| Crystal | Symmetry | Case | expt. | Functional | Remark | Result |
|---|---|---|---|---|---|---|
| MnFeNi6 | P4/mmm | +2.4% biaxial strain in the (001) plane | - | PET-OMat-S (machine-learned potential) | - | volume 11.4 Å³/atom |
| trigonal SnPtS3Se | P3m1, #156 | -2.4% biaxial strain in the (0001) plane | - | GW (G0W0@PBE) | - | calculated smallest direct gap 1.964 eV |
| tetragonal Ca2BiVO6 | I4/m, #87 | - | - | GGA-PBE | - | calculated band gap 0.69 eV |
| trigonal ordered Si0.5Ge0.5 | P3m1, #156 | -1% uniaxial strain along [0001] | - | Tersoff (force field) | - | energy relative to the unstrained cell 1.087 meV/atom; uniaxial stress, positive in tension -1.633 GPa |
| cubic Ca2TiSiO6 | Fm-3m, #225 | +1.5% biaxial strain in the (001) plane | - | rigid-ion Morse (force field) | - | energy relative to the unstrained cell 3.511 meV/atom; mean in-plane stress, positive in tension 3.489 GPa |
| tetragonal ScTiN2 | P4/mmm, #123 | at 10 GPa | - | PET-OMat-S (machine-learned potential) | - | lowest optical phonon at the zone centre (negative if imaginary) 286.9 cm⁻¹ |
| hexagonal Ta2RuN3 | P-6, #174 | - | - | PET-OMat-S (machine-learned potential) | - | energy of formation -0.41 eV/atom |
| trigonal W3NbS7Se | P3m1, #156 | +1% biaxial strain in the (0001) plane | - | r2SCAN+D3(BJ) | - | strain normal to the (0001) plane -0.336 % |
| monoclinic CuZn3O4 | C2/m, #12 | - | - | DFT-LDA | - | energy of formation -1.30 eV/atom |
| Ga3AsSb2 | P3m1 | - | - | r²SCAN | - | lattice constant a 4.234 Å; lattice constant c 10.37 Å; density 5.443 g/cm³; mean distance to the nearest neighbour 2.553 Å; shortest distance from As to its first shell of neighbours 2.459 Å; longest distance from As to its first shell of neighbours 2.556 Å |
| monoclinic ordered Hf0.25Ti0.75O2 | Pm, #6 | - | - | PBE0 | - | calculated smallest direct gap 5.448 eV |
| tetragonal LiCuBr2 | P-4m2, #115 | +1.5% biaxial strain in the (001) plane, other dimensions held | - | PBE+D3 | doubtful: it relaxed to a cell whose proportions differ from the given one's by over 8% | energy relative to the unstrained cell 1.673 meV/atom; mean in-plane stress, positive in tension 0.783 GPa |
| trigonal SrCaSb4O12 | P-31m, #162 | - | - | HSE06@PBE | - | calculated band gap 4.66 eV |
| γ-WO3 | - | +1.6% uniaxial strain along [001] | unstrained WO3 (P21/c): electron mass = 0.9 m_e (298 K, approximate value) | revTPSS | doubtful: the cells may differ in a second way, such as a distortion that only some of them made, so their differences needn't come from the stated change | mean electron mass 0.39 m_e |
| monoclinic K3CrGe2O7 | C2/c, #15 | - | - | PBE+U | - | lattice constant a 8.706 Å; lattice constant b 18.05 Å; lattice constant c 7.398 Å; β of the conventional cell 126.0 ° |
| YAl2 | Fd-3m | +0.5% biaxial strain in the (001) plane | - | PET-OMAD-S (machine-learned potential) | - | volume 19.9 Å³/atom |